Simulation summary

Ga₂NiTe₄ (P1, no. 1) by r²SCAN+rVV10 => rms displacement at 298 K (Te, a) 0.116 Å, rms displacement at 298 K (Te, b) 0.112 Å, rms displacement at 298 K (Te, c) 0.112 Å